At the r²SCAN level, Ca<sub>2</sub>MnBr<sub>6</sub> (space group #148) shows a magnetic moment of 0.56 μB/atom.
At the HSE level, UBa$_2$P$_2$O$_{10}$ (space group C2/m) (+2.25% biaxial strain in the (100) plane, other dimensions held) shows a mean distance to the nearest neighbour of 1.731 Å, a shortest distance from Ba to its first shell of neighbours of 2.647 Å and a longest distance from Ba to its first shell of neighbours of 3.354 Å.